Computed values

At the r²SCAN+U level, Ni₁₅Ti₄O₂₄ [P3̄m1, No. 164] shows a calculated least direct gap of 1.76 eV.

According to HSE06, Sr₂Zn₃As₂O₂ [I4/mmm, No. 139] has a calculated least direct gap of 1.56 eV.